DFT results

We ran rev-vdW-DF2 on subsurface interstitial C under the Mo(111) surface (1.9 C atoms/nm², most stable site up to 2.15 Å deep) and found that its smallest of the three carbon vibration frequencies in the rigid-lattice approximation is 452 cm-1, its second lowest of the three C normal-mode frequencies in a rigid host is 588 cm-1 and its highest of the three vibrational frequencies of C (host atoms fixed) is 706 cm-1.
We ran rev-vdW-DF2 on subsurface interstitial C under the Al-terminated NiAl(100) surface (1.5 C atoms/nm², most stable site 2.15 to 4.3 Å deep) and found that its smallest of the three carbon vibration frequencies in the rigid-lattice approximation is 538 cm-1, its second lowest of the three C normal-mode frequencies in a rigid host is 564 cm-1 and its highest of the three vibrational frequencies of C (host atoms fixed) is 813 cm-1.
When an additional C atom in a-Ta50N32O18 (in one cell, at the highest saddle of the easiest endless path, with nearby atoms Ta 2.02, Ta 2.03, Ta 2.16, Ta 2.20 Å away) is calculated with r²SCAN (remark: a learned potential made the glass; no mode is imaginary here, as the unstable one also moves the host), the lowest of the three local vibrational mode (LVM) frequencies of C in the frozen host is 226 cm-1, the middle of the three C normal-mode frequencies in a rigid host is 636 cm-1 and the highest of the three C vibrational frequencies with host atoms fixed is 892 cm-1.
We ran rev-vdW-DF2 on the transition state of C penetration into the stepped Ru(10-15) surface (C coverage 1.0 × 10¹⁴ cm⁻², lowest-energy adsorption site ↔ lowest-energy subsurface site no deeper than 2.15 Å) and found that its ν_⊥(C) (lower of two modes perpendicular to the path, fixed host) is 478 cm-1 and its C local vibrational mode (LVM) frequency, higher of two normal to the migration path, host frozen is 692 cm-1.